[r2SCAN+rVV10] one Fe atom on free-standing graphene with a four-atom hole (one C and its three neighbours) whose 6 rim atoms each carry one H, where it lands: Bader charge of Fe = 0.78 e, closest Fe–C distance = 2.00 Å